Simulation summary

Compound & Symmetry & System & Theory & Computed energy band gap [eV] \\
\hline
tetragonal Rh$_4$ZrSc$_5$(110) surface & P4/mmm & 9.0 Å film & PBEsol & 0.00 \\